Calculated properties

[DFT (r2SCAN)] Cu2HgMnS4 in I-42m, No. 121: DOS at EF with SOC = 0.36 per eV per atom